r²SCAN ΔSCF on HSE06 geometries predicts that the mean line of the regular Si atoms inside the amorphous SiO2 in a stack of SiO2-covered Si(111) (remark: one small model of the interface; the frozen core made Si's shifts 12% too large in test molecules; includes this model's interface dipole) has a Si 2p BE shift (reference: mean Si⁰ peak position inside the Si layer) of 3.96 eV.

r²SCAN+rVV10 + harmonic transition-state theory on rescaled rev-vdW-DF2 geometries and vibrations gives B out-diffusion at Si-terminated CoSi2(111) (2.0 boron atoms per square nanometer, reaching the best surface site from the best buried site no deeper than 2.58 Å) (remark: not checked against measurements; the thin clean slab is slightly more stable with its upper planes slid; metastable, as a structure with a displaced host atom lies over 1 eV lower) a rate constant at 200 °C expressed as log₁₀(k/s⁻¹) of 8.3, a rate constant at 300 °C expressed as log₁₀(k/s⁻¹) of 9.1 and a rate constant at 400 °C expressed as log₁₀(k/s⁻¹) of 9.7.

PBE0-D3(BJ)//ωB97X-D3(BJ) gives the gas-phase DEA reaction SO3 + e⁻ → SO2 + O⁻ (remark: not checked against measurements) a thermochemical threshold at 0 K of 2.19 eV.

optB88-vdW//rev-vdW-DF2 predicts that SiCl2 adsorbed on Cu(111) (remark: the same calculation in rev-vdW-DF2 missed its lab check) has an energy of adsorption (negative = exothermic) of -1.85 eV and a formation energy relative to HCl(g), SiH4(g) and H2(g) of -2.10 eV.

HSE06 on r²SCAN geometries gives a Zn atom (bonded to 4 O; to 3 O without the defect; 3.63 Å from the defect) at an O vacancy (charge +2; the missing O was bonded to 4 Zn; nearest metals Zn at 2.4 Å, Zn at 2.5 Å, Zn at 2.5 Å, Zn at 2.7 Å and Zn at 3.6 Å) in a-Ga-Zn-O (cation ratio Ga:Zn = 1:5) (remark: such values missed their lab check; a learned potential made the glass) a ⁶⁷Zn NQCC (C_Q) of 29.2 MHz.

r²SCAN-D4//ωB97X-D3(BJ) predicts that the gas-phase dissociation Ir(CO)(NH3) → Ir(CO) + NH3 (remark: not checked against measurements) has a bond cleavage energy at 0 K of 1.80 eV.

HSE06 hybrid DFT predicts that a carbon interstitial defect (C_i) in 2H-aluminium nitride (charge +1, spin 1/2, about Cs symmetry, nucleus: Al with 3 N at 1.85 to 1.86 Å and 1 C at 1.95 Å, 2.72 Å from the atom with the most spin, mean of 2 alike) has an aluminum-27 nuclear quadrupole coupling eQV_zz/h of 9.99 MHz, a quadrupolar asymmetry parameter ηQ of 0.18, a net unpaired spin inside the atomic Voronoi polyhedron of 0.064 electrons, a Ns↑ − Ns↓ in the atom's PAW sphere of 0.015 electrons, an atomic p spin population ρp (PAW sphere) of 0.034 electrons and a d-projected spin magnetization within the atom's PAW sphere of 0.011 electrons.

transition-state theory with Eckart tunneling on r²SCAN-D4//ωB97X-D3(BJ) predicts that the bimolecular gas-phase abstraction step SiH3 + NbF5 → SiH3F + NbF4 (remark: not checked against measurements; overstated, as the saddle lies below the reactants) has a log10 of the bimolecular rate constant in cm³/(molecule·s) at 100 °C (high-pressure limit) of -13.3, a log10 of the bimolecular rate constant in cm³/(molecule·s) at 200 °C (high-pressure limit) of -13.3, a log10 of the bimolecular rate constant in cm³/(molecule·s) at 300 °C (high-pressure limit) of -13.2 and a log10 of the bimolecular rate constant in cm³/(molecule·s) at 400 °C (high-pressure limit) of -13.2.

PBE0-D3(BJ) on r²SCAN+rVV10 geometries predicts that one Kr atom in organosilicate glass (SiCOH) with CH2 as a quarter of its bridges (modelled as Si32C16O48H32) (at one cell's lowest site, centred 2.74 Å from the nearest atom of the undisturbed glass, closest contact Kr to H 2.86 Å) (remark: not checked against measurements; the glass is a bond-switching model) has a binding energy of the dissolved species in the host (free gas as zero, negative if bound) of -0.26 eV.

r2SCAN meta-GGA gives Ta solute atom at an Zr lattice site near the I2 SF on (0001) of zirconium (space group P63/mmc) (remark: not checked against measurements) a ΔE_seg (site adjacent to the fault plane, nearest position, negative = segregation favored) of -0.145 eV.

PBEsol ΔSCF on r²SCAN+rVV10 geometries predicts that an Al atom (in C2H6AlO; bonded to O and C, and to 2 O of the surface) of the adsorbed product of the step O-AlEt2* + H2O → O-AlEt(OH)* + C2H6 (earlier: AlEt3 monomer binds at O-H and loses Et as C2H6) on hydroxylated α-Al2O3(0001) (15.3 bridging OH/nm²) (coverage 0.73 × 10¹⁴ cm⁻²) (remark: not checked against measurements; the product may have lower forms) has a shift in Al 2p3/2 binding energy from that of Al bonded to 3 C in triethylaluminium vapour of -1.49 eV.

optB88-vdW on rev-vdW-DF2 geometries predicts that an ordered monolayer of the alkyne C14H26 (R-C≡CH → RCC* + ½ H2, R = dodecyl) on pristine W(110) (molecules packed at 4.72 per nm², 1 to a cell) (remark: not checked against measurements) has a monolayer formation energy per molecule from the uncoated substrate and the vapor (negative values favorable) of -4.82 eV.

HSE06 on r²SCAN geometries gives an extra Ru atom in amorphous La2Si2O7 (charge +4, Fermi level at mid-gap, mean over cells' lowest sites) (remark: not checked against measurements; a learned potential made the glass) a solution energy relative to a free Ru atom of -1.01 eV.

a collision-limit estimate on ωB97M-V//PBE0-D3(BJ) gives the gas-phase reaction ZnMe(acac) → Zn(acac) + Me (acac: acetylacetonato) (remark: not checked against measurements) a maximum possible log10 k∞ at 200 °C, k∞ in s⁻¹ of -17.0, a maximum possible log10 k∞ at 300 °C, k∞ in s⁻¹ of -10.9 and a maximum possible log10 k∞ at 400 °C, k∞ in s⁻¹ of -6.7.

r²SCAN + Landauer transport gives 7 atomic planes of N-terminated cubic (rock-salt) TiN(111) sandwiched between two fcc Ir(111) electrodes (films in order from the bottom, supercell of 16/13/16 surface cells, strained ≤ 0.5% to match, close-packed rows of each film at 14° then 14° to those of the film below, lower and upper leads as twin variants) (remark: this method missed its lab check on sharp joins of pure metals; an idealized interface; a lower structure may exist) a RA of 2.21 fΩ m², a mean probability of electron backscattering at the interface of 80.6 % and a G/A (Landauer) of 0.3651 ×10¹⁵ S/m².

rev-vdW-DF2 predicts that the band of the symmetric N-H stretch of weakly hydrogen-bonded NH2 bonded to Si (2 modes per cell) at the reacting site before the step N-H* + SiMe3Cl → N-SiMe2Cl* + CH4 on β-Si3N4(0001) with NH2 and NH coverages of 6.0 and 6.0 nm⁻² (cell area 1.5 nm²) (remark: such values missed their lab check in r2SCAN+rVV10) has an intensity-weighted mean harmonic frequency of 3392 1/cm.

r2SCAN meta-GGA gives an O atom (bonded to 3 In and 1 Zn at 1.95 to 2.26 Å) in In-Ga-Zn oxide (amorphous, 10:1:1 metal atomic ratio) (pristine structure from quench run 2) (remark: such values missed their lab check; a learned potential made the glass) a ¹⁷O quadrupolar coupling constant C_Q of -1.67 MHz and a ηQ of 0.66.

optB88-vdW//rev-vdW-DF2 gives the reaction CH3CH(CH3)NCCHNC(CH3)CH3* → CH3CH(CH3)NCCH* + CH3C(CH3)N* on Co/Si-terminated CoSi(100) (remark: not checked against measurements) a reaction energy at infinite separation of the adsorbed species of -0.16 eV.

PBEsol on HSE06 geometries gives carbon replacing oxygen (CO) in monoclinic zirconium oxide (space group P21/c) (charge +1, spin 1/2, on the O site with 3 Zr at a mean 2.09 Å, about C1 symmetry, nucleus: C with 1 O at 1.38 Å and 3 Zr at 2.28 to 2.50 Å, part of the defect and with the most spin) (remark: this charge is never the stable one) an isotropic HFCC for ¹³C of 44.0 MHz, a dipolar part of the ¹³C hyperfine interaction, (A∥ − A_iso)/2 of 51.5 MHz and a net unpaired spin inside the atomic Voronoi polyhedron of 0.563 electrons.

r²SCAN+rVV10 gives zinc blende GaN with Sr on 25% of the cation sites and Sn on 25% of the cation sites (stress-free, one quasi-random Ga24Sr12Sn12N48 cell) a volume per cation site of 28.76 Å³.

r2SCAN meta-GGA gives calcium replacing silicon (CaSi) in 4H-carborundum (space group P63mc) (quasi-cubic Si site, spin moment 2 μB in charge state 0 and 1 μB in charge state -1) (remark: the spin is unsure; such values missed their lab check) a Franck–Condon energy EFC in final charge state 0, from the ground-state geometry of initial charge state -1 of 0.28 eV, a Huang–Rhys factor on the q = 0 potential energy surface, starting from the q = -1 structure of 5.3, an effective harmonic phonon energy of the q = 0 potential energy curve in the 0/-1 configuration coordinate diagram of 41 meV, a Franck–Condon energy EFC in final charge state -1, from the ground-state geometry of initial charge state 0 of 0.27 eV, a Huang–Rhys factor on the q = -1 potential energy surface, starting from the q = 0 structure of 4.9 and an effective harmonic phonon energy of the q = -1 potential energy curve in the 0/-1 configuration coordinate diagram of 45 meV.

r²SCAN+rVV10 predicts that pristine InP(110) after adsorption of 2.0 HBr/nm² (1.47 nm² surface cell) has an average Bader charge on added H atoms coordinated to 1 P of -0.45 e and a mean bonded H-P interatomic distance, added H attached to 1 P of 1.415 Å.

HSE06 ΔSCF on r²SCAN geometries predicts that an O atom (neighbours Zn at 1.91 Å (which has 4 O), In at 2.15 Å (5 O), In at 2.35 Å (6 O), In at 2.43 Å (6 O); 2.79 Å from the defect) at an O vacancy (charge +2; the missing O was bonded to 2 In and 2 Zn; nearest metals Zn at 1.9 Å, In at 2.2 Å, In at 2.3 Å, Zn at 2.6 Å and Ga at 3.2 Å) in In-Ga-Zn oxide (amorphous, 5:1:6 metal atomic ratio) (remark: not checked against measurements; a learned potential made the glass; without the cell's charged background, about 0.2 eV higher per unit of positive charge) has a XPS chemical shift ΔEb of the O 1s level relative to its mean in the defect-free film of -0.28 eV.

rev-vdW-DF2 gives cleavage of oxygen from surface-bound CO2, with CO and O both staying adsorbed, on tetragonal WSi2(112) terminated by silicon (remark: this method missed its lab check) a forward activation barrier from the adsorbed reactant of 0.69 eV and an Ea,app (from the gas-phase reactant) of -0.29 eV.